Computed values

* Si2N2O (Cmc21), Al on Si's site next to P on Si's site, charge -1, spin 1/2, about C1 symmetry, nucleus: Si with 1 O at 1.62 Å and 3 N at 1.70 to 1.72 Å, 3.03 Å from the atom with the most spin: HSE06 (remark: this charge is never the stable one) site spin magnetisation (Voronoi-cell integration) 0.011 electrons, integrated s spin density inside the atomic PAW sphere -0.001 electrons, p contribution to the site's PAW-sphere spin magnetisation 0.002 electrons, d-orbital spin population in the atom's PAW sphere 0.004 electrons
* In-Ga-Zn oxide (amorphous, 2:3:1 metal atomic ratio), O atom (bonded to 1 In, 1 Ga and 2 Zn at 1.94 to 2.27 Å), defect-free, melt-quenched sample 6: LAK on r2SCAN geometries (remark: such values missed their lab check; a learned potential made the glass; the sign means little, as η is near 1) C_Q(¹⁷O) -1.77 MHz
* Ir (Fm-3m), complex of two manganese atoms replacing two iridium atoms, 108-site supercell, pair separation 2.73 Å, ideal site separation 2.72 Å, 4 common host neighbors, antiparallel spins: r2SCAN (remark: this method missed its lab check on indium's pairs in Cu and Ag) pair binding energy (positive when binding is favorable) -0.050 eV
* single Ru adatom at an A step (with a square microfacet) of Pd(111): r2SCAN+rVV10 (remark: this method missed its lab check on metal adatoms; the adatom is metastable, as it's lower once it enters or rearranges the surface; the slab's magnetism may be an artefact) adsorption energy at the step foot, relative to the free atom (negative = bound) -5.322 eV
* monoclinic HfO2, O-site C next to Hf-site Nb, charge -2, spin 1/2, on the O site with 4 Hf at a mean 2.20 Å, about C1 symmetry, nucleus: Nb with 1 C at 1.99 Å and 6 O at 2.10 to 2.36 Å, part of the defect and with the most spin: PBEsol on HSE06 geometries site spin magnetisation (Voronoi-cell integration) 0.605 electrons
* In-Zn-O in the amorphous phase (In:Zn at. ratio 2:1), In atom (bonded to 5 O; 3.01 Å from the defect) at an O vacancy (charge 0; the missing O was bonded to 3 In; nearest metals In at 1.7 Å, In at 2.3 Å, In at 2.5 Å, In at 3.0 Å and In at 3.2 Å): r2SCAN (remark: not checked against measurements; a learned potential made the glass; the structure isn't a minimum in HSE06; with the core hole its sign may differ) In 1s binding energy shift without final-state effects, relative to the In average in the defect-free film 0.21 eV, initial-state In 1s core-level binding energy shift relative to the same atom in the defect-free structure 0.18 eV
* O4SiZr (I41/amd), O-site F next to Zr-site La, charge +1, spin 1/2, about C1 symmetry, nucleus: Si with 4 O at 1.61 to 1.66 Å, 2.87 Å from the atom with the most spin: HSE06 (remark: the defect's images may have set the spin's place; the isotropic part lacks core polarization) ²⁹Si isotropic hf coupling (A_xx + A_yy + A_zz)/3 13.1 MHz, ²⁹Si anisotropic hyperfine parameter b (with A∥ = a + 2b) -0.56 MHz
* SeZn (F-43m), Cu replacing Zn at a full screw dislocation, Burgers vector 1/2⟨110⟩, line along ⟨110⟩, lowest-energy core found, one defect per 16.0 Å of dislocation line: HSE06 on r2SCAN geometries (remark: the same calculation in r2SCAN missed its lab check in Si) binding energy to the dislocation in charge state -1 (positive = attractive) 0.27 eV, binding energy to the dislocation in charge state 0 (positive = attractive) 0.46 eV
* near-interface oxygen vacancy in the Al2O3/Ga-terminated GaAs(001) stack, 1.3 Å into the amorphous Al2O3 from interface 2, the lower cation-terminated (001) face of GaAs against Al2O3, at a site bonded to 2 Al + 1 Ga, Fermi level at the VBM of GaAs, against O2 molecules: HISS (remark: one site in one model; not checked against measurements) E^f (q = +1) 3.73 eV, E^f (q = 0) 4.76 eV
* Si2Cl6 adsorbed on Si-terminated tetragonal MoSi2(112) precovered with 16.9 Si per nm², 1.24 nm² cell: optB88-vdW//rev-vdW-DF2 (remark: the same calculation in rev-vdW-DF2 missed its lab check on clean surfaces; the surface itself rearranges; the layer rearranges into a lower form than its reference; the layer has a lower arrangement that the search missed) E_ads (negative if bound) -0.82 eV, weakening of adsorption relative to the clean surface (positive if weaker) -0.08 eV
* In-Zn-O in the amorphous phase (In:Zn at. ratio 1:3), O atom (bonded to 2 In and 2 Zn; 3.69 Å from the defect) at interstitial H (charge +1; as a hydroxyl; nearest metals Zn at 2.4 Å, Zn at 2.5 Å, In at 2.6 Å, In at 2.7 Å and In at 2.7 Å): LAK on r2SCAN geometries (remark: such values missed their lab check; a learned potential made the glass) C_Q(¹⁷O) 2.79 MHz
* HI(ads) → H(ads) + I(ads) on Mo(110) at 10.7 nm⁻² F precoverage, 1.12 nm² of surface per periodic cell: optB88-vdW//rev-vdW-DF2 (remark: the same calculation in rev-vdW-DF2 missed its lab check on clean surfaces' barriers; the layer rearranges into a higher form than its reference, and a lower one may exist; the layer has a lower arrangement that the search missed; the saddle is mainly another motion than the bond's breaking; the top lies below the separated reactants or products) reverse reaction barrier with respect to separately adsorbed products 2.10 eV
* amorphous Ga-Zn oxide (Ga:Zn = 1:1), Ga atom (bonded to 4 O; 2.20 Å from the defect) at an O vacancy (charge +2; the missing O was bonded to 2 Ga and 1 Zn; nearest metals Ga at 2.0 Å, Ga at 2.1 Å, Zn at 2.1 Å, Ga at 2.2 Å and Ga at 3.2 Å): r2SCAN (remark: such values missed their lab check; a learned potential made the glass; includes a lasting rearrangement of the glass) C_Q (e²qQ/h) of ⁷¹Ga -21.0 MHz, asymmetry η_Q of the quadrupole coupling tensor 0.63
* CoSi2 (Fm-3m), Ti in an interstitial position next to a Co vacancy, in a hole beside the vacant site: r2SCAN + defect scattering theory (remark: not checked against measurements; probably only metastable against splitting into two defects) residual resistivity per atomic percent in the dilute limit 16.2 μΩ cm per at.%
* interstitial H near the interface of HfSiO4 on Si(001), 0.2 Å into the amorphous HfSiO4 from interface 1, the upper (001) face of Si against HfSiO4, bonded to 1 Hf + 1 Si at charge +1, bonded to 1 Si at charge -1, Fermi level at the VBM of Si, against H2 molecules: r2SCAN (remark: one site in one model; not checked against measurements) E^f (q = -1) 1.21 eV
* gaseous ZnMe, name: methylzinc: binary-encounter-Bethe (BEB) theory on G0W0 levels//ωB97X-D3(BJ) (remark: not checked against measurements) rate coefficient for ionization by electron impact (Maxwell–Boltzmann distribution, k_BT_e = 2 eV) 5.4e-16 m³/s, rate coefficient for ionization by electron impact (Maxwell–Boltzmann distribution, k_BT_e = 3 eV) 2.8e-15 m³/s, rate coefficient for ionization by electron impact (Maxwell–Boltzmann distribution, k_BT_e = 5 eV) 1.3e-14 m³/s, rate coefficient for ionization by electron impact (Maxwell–Boltzmann distribution, k_BT_e = 10 eV) 5.6e-14 m³/s